When an O atom (bonded to 2 In, 1 Ga and 1 Zn; to 2 In and 1 Ga without the defect; 4.00 Å from the defect) at interstitial H (charge -1; as H on metal; nearest metals In at 1.8 Å, In at 2.1 Å, Zn at 2.6 Å, Ga at 3.1 Å and In at 3.2 Å) in amorphous oxide with a metal composition of In:Ga:Zn = 3:1:2 is calculated with r2SCAN (remark: such values missed their lab check; a learned potential made the glass; usually not the lowest form at this charge), the oxygen-17 quadrupolar coupling C_Q is 4.45 MHz and the quadrupolar asymmetry parameter ηQ is 0.48. We ran HSE06 on r²SCAN geometries on an O atom (bonded to 1 Ga and 2 Zn; 2.83 Å from the defect) at an O vacancy holding one H (charge +1; as H on metal; the missing O was bonded to 2 In and 1 Ga; nearest metals Ga at 2.0 Å, In at 2.1 Å, In at 2.7 Å, Ga at 3.0 Å and Zn at 3.3 Å) in low-density amorphous InGaZnO₄ (5.53 g/cm³) (remark: such values missed their lab check; a learned potential made the glass) and found that its oxygen-17 quadrupolar coupling C_Q is 5.28 MHz. When an O atom (bonded to 3 In and 1 Zn; 2.66 Å from the defect) at an O vacancy holding one H (charge -1; as H on metal; the missing O was bonded to 2 In and 2 Zn; nearest metals Ga at 1.6 Å, In at 1.6 Å, Zn at 2.1 Å, Ga at 3.2 Å and Zn at 3.4 Å) in amorphous oxide with a metal composition of In:Ga:Zn = 3:1:1 is calculated with LAK on r²SCAN geometries (remark: such values missed their lab check; a learned potential made the glass; it may ionize in a larger cell; metals trap two of the electrons, and in HSE06 such forms are almost never as stable as charge +1), the oxygen-17 quadrupolar coupling C_Q is 2.99 MHz. We ran LAK on r²SCAN geometries on an O atom (bonded to 4 In; 3.96 Å from the defect) at interstitial H (charge -1; as a hydroxyl; nearest metals In at 2.6 Å, In at 2.7 Å, In at 2.8 Å, In at 2.9 Å and In at 2.9 Å) in amorphous In2O3 (remark: such values missed their lab check; a learned potential made the glass; it may ionize in a larger cell; metals trap two of the electrons, and in HSE06 such forms are almost never as stable as charge +1; includes a lasting rearrangement of the glass; the sign means little, as η is near 1) and found that its oxygen-17 quadrupolar coupling C_Q is 1.35 MHz. We ran LAK on r²SCAN geometries on an O atom (bonded to 4 In at 2.12 to 2.25 Å) in amorphous oxide of In and Ga in the atomic ratio 2:1 (melt-quench model no. 2, without defects) (remark: such values missed their lab check; a learned potential made the glass; the sign means little, as η is near 1) and found that its oxygen-17 quadrupolar coupling C_Q is 1.91 MHz. When an O atom (bonded to 4 In; 3.04 Å from the defect) at interstitial H (charge +1; as a hydroxyl; nearest metals Ga at 2.5 Å, Ga at 2.5 Å, In at 2.6 Å, Ga at 2.7 Å and In at 3.1 Å) in amorphous oxide with a metal composition of In:Ga:Zn = 2:2:1 is calculated with LAK on r²SCAN geometries (remark: such values missed their lab check; a learned potential made the glass), the oxygen-17 quadrupolar coupling C_Q is -1.76 MHz. When an O atom (bonded to 2 In and 2 Zn; 3.80 Å from the defect) at interstitial H (charge +1; as a hydroxyl; nearest metals Zn at 2.4 Å, Zn at 2.6 Å, Zn at 2.6 Å, In at 2.7 Å and In at 2.8 Å) in amorphous In-Zn oxide (In:Zn = 1:2) is calculated with LAK on r²SCAN geometries (remark: such values missed their lab check; a learned potential made the glass), the oxygen-17 quadrupolar coupling C_Q is -3.53 MHz. When an O atom (bonded to 1 Ga and 3 Zn; 3.58 Å from the defect) at an O vacancy holding two H (charge +2; as one H on metal and a hydroxyl; the missing O was bonded to 1 In, 1 Ga and 2 Zn; nearest metals Ga at 1.9 Å, Zn at 2.0 Å, Zn at 2.2 Å, In at 3.1 Å and Ga at 3.5 Å) in amorphous oxide with a metal composition of In:Ga:Zn = 1:3:6 is calculated with r2SCAN (remark: such values missed their lab check; a learned potential made the glass; the sign means little, as η is near 1), the oxygen-17 quadrupolar coupling C_Q is 3.35 MHz and the quadrupolar asymmetry parameter ηQ is 0.90. When an O atom (bonded to 3 Ga at 1.87 to 1.97 Å) (the highest in coupling of 3 such) in am-Ga₂O₃ (melt-quench model no. 2, without defects) is calculated with HSE06 on r²SCAN geometries (remark: such values missed their lab check; a learned potential made the glass), the oxygen-17 quadrupolar coupling C_Q is 6.14 MHz. We ran r2SCAN on an O atom (bonded to 2 Ga and 2 Zn at 1.87 to 2.28 Å) in amorphous oxide with a metal composition of In:Ga:Zn = 2:3:1 (melt-quench model no. 1, without defects) (remark: such values missed their lab check; a learned potential made the glass) and found that its oxygen-17 quadrupolar coupling C_Q is 3.67 MHz and its quadrupolar asymmetry parameter ηQ is 0.72. We ran r2SCAN on an O atom (bonded to 3 In and 1 Ga at 1.99 to 2.44 Å) in amorphous In-Ga-Zn oxide (In:Ga:Zn = 2:1:1) (defect-free, quenched sample 3) (remark: such values missed their lab check; a learned potential made the glass) and found that its oxygen-17 quadrupolar coupling C_Q is -2.54 MHz and its quadrupolar asymmetry parameter ηQ is 0.72. We ran HSE06 on r²SCAN geometries on an O atom (bonded to 1 In, 1 Ga and 2 Zn; 2.68 Å from the defect) at an O vacancy (charge 0; the missing O was bonded to 2 In and 2 Zn; nearest metals Zn at 1.7 Å, In at 2.0 Å, In at 2.1 Å, Zn at 2.4 Å and In at 3.2 Å) in amorphous oxide with a metal composition of In:Ga:Zn = 1:1:2 (remark: such values missed their lab check; a learned potential made the glass) and found that its oxygen-17 quadrupolar coupling C_Q is -3.56 MHz. When an O atom (bonded to 3 In and 1 Zn; 3.56 Å from the defect) at interstitial H (charge +1; as a hydroxyl; nearest metals In at 2.5 Å, In at 2.5 Å, In at 3.0 Å, In at 3.0 Å and In at 3.0 Å) in amorphous oxide with a metal composition of In:Ga:Zn = 5:1:3 is calculated with LAK on r²SCAN geometries (remark: such values missed their lab check; a learned potential made the glass), the oxygen-17 quadrupolar coupling C_Q is 2.52 MHz. When an O atom (bonded to 2 In and 1 Ga; 3.28 Å from the defect) at an O vacancy holding one H (charge -1; as H on metal; the missing O was bonded to 3 In and 1 Zn; nearest metals In at 1.9 Å, In at 2.2 Å, In at 2.2 Å, In at 2.4 Å and Zn at 2.9 Å) in amorphous oxide with a metal composition of In:Ga:Zn = 4:2:3 is calculated with r2SCAN (remark: such values missed their lab check; a learned potential made the glass; it may ionize in a larger cell; metals trap two of the electrons, and in HSE06 such forms are almost never as stable as charge +1), the oxygen-17 quadrupolar coupling C_Q is 5.18 MHz and the quadrupolar asymmetry parameter ηQ is 0.21. When an O atom (bonded to 2 Ga and 1 Zn; 3.47 Å from the defect) at an O vacancy holding one H (charge -1; as H on metal; the missing O was bonded to 3 Ga; nearest metals Ga at 1.8 Å, Ga at 2.2 Å, Ga at 2.4 Å, Ga at 2.8 Å and Zn at 3.2 Å) in amorphous oxide with a metal composition of In:Ga:Zn = 1:4:1 is calculated with HSE06 on r²SCAN geometries (remark: such values missed their lab check; a learned potential made the glass; it may ionize in a larger cell; metals trap two of the electrons, and in HSE06 such forms are almost never as stable as charge +1), the oxygen-17 quadrupolar coupling C_Q is 5.17 MHz. We ran r2SCAN on an O atom (bonded to 1 In and 3 Zn; 3.22 Å from the defect) at an O vacancy (charge +2; the missing O was bonded to 1 In and 3 Zn; nearest metals In at 1.6 Å, Zn at 2.5 Å, Zn at 2.5 Å, Zn at 2.7 Å and Ga at 3.0 Å) in amorphous oxide with a metal composition of In:Ga:Zn = 1:1:4 (remark: such values missed their lab check; a learned potential made the glass) and found that its oxygen-17 quadrupolar coupling C_Q is -2.48 MHz and its quadrupolar asymmetry parameter ηQ is 0.82.